{"compound": "Ru4CoNi3Al8", "space_group": "I4/mmm", "method": "AM05", "remark": "doubtful: it includes the strain energy of another functional's geometry", "ΔE_mix vs. P4/mmm RuCoAl2 and P4/mmm RuNiAl2 [meV per atom]": -9.283}